Calculated properties

* amorphous mixed oxide of indium, gallium and zinc in the atomic proportions 5:1:6, In atom (bonded to 6 O; 2.65 Å from the defect) at interstitial H (charge +1; as a hydroxyl; nearest metals Ga at 2.4 Å, In at 2.6 Å, Zn at 2.9 Å, In at 3.1 Å and In at 3.2 Å): HSE06 on r²SCAN geometries (remark: such values missed their lab check, which had only other elements; a learned potential made the glass) quadrupole coupling C_Q of ¹¹⁵In -279 MHz
* 2H-aluminum nitride, Ca–Ti complex (Ca_{Al}–Ti_{Al}), charge 0, atom: N with 1 Ti at 1.85 Å, 2 Al at 1.87 Å and 1 Ca at 2.23 Å, 1.9 Å from the defect: HSE06 ΔSCF on r²SCAN geometries (remark: such values missed their lab check) core-level N 1s binding-energy shift (relative to the perfect crystal) -0.26 eV
* gaseous AuCl, name: gold monochloride: binary-encounter-Bethe (BEB) theory on G0W0 levels//ωB97X-D3(BJ) (remark: not checked against measurements) total electron-impact ionization cross section at 100 eV 9.98 Å², total electron-impact ionization cross section at 200 eV 8.00 Å², total electron-impact ionization cross section at 500 eV 4.76 Å², total electron-impact ionization cross section at 1000 eV 2.90 Å²
* Si dangling bond (backed by three Si) with added H near the interface of HfO2/SiO2 on Si(001), in the silicon layer, 0.7 Å away from interface 4 with SiO2, bottom (001) face: r2SCAN (remark: one site in one model; shallow levels aren't counted; a lower structure may be missing) stable charge across the gap of Si 0.00 e
* gaseous GeH2(OMe)2, name: dimethoxygermane: binary-encounter-Bethe (BEB) theory on G0W0 levels//ωB97X-D3(BJ) (remark: not checked against measurements) total electron-impact ionization cross section at 100 eV 13.3 Å², total electron-impact ionization cross section at 200 eV 10.7 Å², total electron-impact ionization cross section at 500 eV 6.36 Å², total electron-impact ionization cross section at 1000 eV 3.87 Å²
* zb-AlN:B,La with B on 8.33% and La on 8.33% of cation sites, stress-free, Al40B4La4N48 SQS supercell, one configuration: LDA (remark: not checked against measurements) energy relative to the wurtzite phase 48.4 meV per formula unit
* cobalt disilicide (CoSi2) in Fm-3m, (111) cleavage through a layer of substitutional Ru on Co sites, C1 fluorite type, Ru density 2.05 nm⁻² (1/4 planar primitive cells), cell kept neutral, split between atomic planes 1.53 Å apart, Si as the outermost layer on each side: r2SCAN (remark: not checked against measurements) change in the relaxed work of separation per Ru atom (its segregation energy from the crystal to the new surface, negative if it embrittles) -0.47 eV, relative change in the relaxed work of separation (from the pure crystal's) -4.6 %, relaxed work of separation (both faces together) 3.20 J/m²
* baddeleyite (zirconia), Li at the Zr position (Li_{Zr}), charge -2, spin 1/2, about C1 symmetry, nucleus: O with 2 Zr at 1.96 to 1.99 Å and 1 Li at 2.15 Å, 2.82 Å from the atom with the most spin: r²SCAN on HSE06 geometries (remark: this charge is never the stable one) quadrupole coupling eQVzz/h of ¹⁷O 1.25 MHz, net spin on the atom (in its Voronoi cell) 0.029 electrons
* (Sc_Mg)_1(Li_Mg)_1 in rock-salt MgO, 16-f.u. cell, lowest-energy configuration found, zero stress, space group I4/mmm, pseudocubic axes with a ≤ b ≤ c: r²SCAN+rVV10 (remark: this method missed its lab check) soft-mode frequency along a 358 cm-1, soft-mode frequency along b 358 cm-1, soft-mode frequency along c 350 cm-1, soft-mode share of the ionic permittivity along a 0.15, soft-mode share of the ionic permittivity along b 0.15, soft-mode share of the ionic permittivity along c 0.29
* NiSi in Pnma, added Na atom, having taken the site of one Ni, which it pushed off: r2SCAN Bader charge of Na 0.74 e, magnetic moment of Na 0 μB, relaxation volume 23.9 Å³, shortest Na-Si distance 2.49 Å, shortest Na-Ni distance 2.53 Å
* H interstitial near the Si(111) interface with Si3N4, distance to interface 1 = 0.6 Å, in a-Si3N4, CN(N) = 1 at q = +1, CN(Si) = 1 at q = -1: HSE06 (remark: one site in one model; its rebonding leaves an atom further out short of a bond) net spin moment (charge state 0) 1 μB, length of the H atom's shortest bond, to Si (charge state 0) 1.503 Å, intrinsic atomic orbital (IAO) charge of the H atom (charge state 0) -0.15 e, largest Hirshfeld spin of one atom, on Si (charge state 0) 0.40 μB
* iridium oxide (IrO2) in P42/mnm, vacancy-mediated Ti diffusion, substitutional on the Ir site, paired with V_Ir: optB86b-vdW on r²SCAN geometries (remark: not checked against measurements) solute-vacancy binding energy (positive if they attract) 0.27 eV